Computed values

(101) V2Co2Zn surface in P4/mbm, thickness t = 9.9 Å by HSE => calculated band gap 0.00 eV
Ba2AuP, (110) surface slab, around 8 Å in thickness, indices relative to the ordered structure's axes, outermost P exchanged for Sb by r²SCAN => calculated band gap 0.23 eV
Ti4Ru5Ga in P4/mmm by HSE12s => calculated band gap 0.00 eV
(010) Ba3Au4Cu2 surface in C2/m, thickness t = 6.9 Å by HSE => calculated band gap 0.00 eV
(11-20) Pt2NiSi4 surface in R-3m, thickness t = 9.4 Å by vdW-DF-cx => calculated band gap 0.00 eV
(010) Fr2Zn2Te3 surface in C2/m, thickness t = 6.7 Å by HSE (remark: doubtful: the cell's symmetry or starting geometry may have kept it from a lower structure) => calculated band gap 2.16 eV
(010) Ag2AlF5 surface in Immm, thickness t = 14.0 Å by GGA-PBEsol => calculated band gap 0.92 eV
BeTl2SiTe4, (100) surface slab, around 8 Å in thickness, indices relative to the ordered structure's axes, outermost Te exchanged for Se by HSE => calculated band gap 1.28 eV
(010) BaScAuS3 surface in P2_1/m, thickness t = 5.9 Å by HSE => calculated band gap 2.10 eV
TiNbFe4 in P-3m1, (10-10) surface, 4.0 Å film by r²SCAN (remark: doubtful) => calculated band gap 0.00 eV
(010) InGaSe3 surface in Cc, thickness t = 11.9 Å by HSE => calculated band gap 2.10 eV
NbCo2 in P63/mmc, (10-10) surface, 4.1 Å film by GGA-PBEsol => calculated band gap 0.00 eV; vs measured: bulk NbCo2 (MgCu2 type, Fd-3m): band gap = 0 eV (a metal, no gap)
(010) ordered Cd0.8Hg0.2Se0.2Te0.8 surface in Cm, thickness t = 6.8 Å by HSE => calculated band gap 2.06 eV
Sc6ON4 in C2/m by r²SCAN => calculated band gap 0.00 eV
(001) MoAl2 surface in Cmcm, thickness t = 5.5 Å by PBEsol+DMFT => calculated band gap 0.00 eV; vs measured: bulk MoAl2 (phase not stated): band gap = 0 eV (metallic, no gap)
Sr2CuAgZn in Cm by HSE => calculated band gap 0.00 eV
PdIn2 in Fddd, (010) surface, 4.9 Å film by GGA-PBEsol => calculated band gap 0.00 eV
VP4 in C2/c, (001) surface, 10.8 Å film by r²SCAN+rVV10 => calculated band gap 0.00 eV
RuPtZnAl in F-43m, (110) surface, 4.2 Å film by rev-vdW-DF2 => calculated band gap 0.00 eV
Ga2SnI6 in R3, two-dimensional structure, 2L by MS0 => calculated band gap 2.39 eV
ordered PtSe1.4Te0.6 in Cm, two-dimensional structure, 2L by HSE06+D3(BJ) => calculated band gap 0.34 eV
Sr2N2Cl in C2/c by vdW-DF3-opt2 => calculated band gap 0.00 eV
MoRu2, (0001) surface slab, thickness ≈ 13 Å, Ni substituted for the outermost Ru by PBEsol+SOC => calculated band gap 0.00 eV
Fr3K2AgSbP in R3m by HSE => calculated band gap 1.27 eV